Calculated properties

Task: estimate the r2SCAN+rVV10 result for KPrSnTeSe$_2$ (space group P3m1) (remark: 4f levels left out).
Answer: calculated band gap 1.3 eV

Task: estimate the r2SCAN+rVV10 result for titanium dioxide (space group Pn$\bar{3}$m).
Answer: calculated band gap 3.3 eV
In the lab, TiO2 (anatase, I41/amd) shows a band gap of 3.2 eV (bulk value).

Q: What does r²SCAN give for Li$_3$Pt$_4$Al(310) (space group Im$\bar{3}$m)?
A: The surface energy is 1.7 J/m2.

Q: What does r²SCAN give for CoBe$_2$(11$\bar{2}$1) (space group P$\bar{6}$2m) (ISPIN = 1)?
A: The surface energy is 2.8 J/m2.

Q: What does r²SCAN give for Co3Ge4Si3 (space group Im-3m)?
A: The formation energy is 0.0 eV/atom.

Q: What does r2SCAN+rVV10 give for KTiAs (space group P4/nmm) (remark: the magnetic order is undecided)?
A: The magnetic moment is 0.7 μB/atom.

Task: estimate the r2SCAN+rVV10 result for LiCu$_2$Bi$_8$Sb (space group P$\bar{3}$m1).
Answer: formation energy 0.0 eV/atom

Task: estimate the Boltzmann equation in r2SCAN result for Li$_2$Zn$_3$Ge$_3$O$_4$N$_4$ (space group P$\bar{4}$) (temperature: 300).
Answer: mean lattice thermal conductivity at 300 K by the Boltzmann equation in r2SCAN 22.80 W/(m K), lattice thermal conductivity in r2SCAN at 300 K in the worst direction 9.47 W/(m K), ratio of the lattice thermal conductivity in r2SCAN at 300 K in the best direction to that in the worst 3.1, mean width of the phonons, as a share of their frequency, in r2SCAN at 300 K 0.7 % and share of the lattice thermal conductivity that is tunnelling between modes at 300 K by the Boltzmann equation in r2SCAN 0.88 %